[r2SCAN+rVV10] CaAuAs (P63/mmc): mass density = 7.86 g/cm³, signed distance to the hull of all other phases (positive above) = -115 meV/atom, atomization energy per atom = 4.01 eV per atom, D(EF) = 0.03 per eV per atom
[r2SCAN0] weberite-type Na2Te2O7: magnetic moment per atom = 0.00 μB/atom
[r²SCAN] MnCuAl2(1 1 2) slab (#139): specific surface energy = 1.21 J/m^2
[r²SCAN] chalcopyrite BeSnAs2 (#122): mass density = 5.18 g/cm³, signed distance to the hull of all other phases (positive above) = -73 meV/atom, atomization energy per atom = 3.45 eV per atom
[r²SCAN] AcNiGa3 (I4mm), (112) surface, no spin: specific surface energy = 1.06 J/m^2
[r2SCAN+rVV10] brownmillerite-type Ca2Al2O5: formation energy from the elements = -3.36 eV per atom [observed: Ca2Al2O5 (phase not stated): formation enthalpy -704 kcal/mol (298 K)]
[r²SCAN] NaIn8 (I4/mmm): mass density = 6.67 g/cm³, atomization energy per atom = 2.32 eV per atom, D(EF) = 0.40 per eV per atom
[r2SCAN+rVV10] CaLaFeSnO6 (Pc): shear modulus G = 81 GPa, tensile modulus = 211 GPa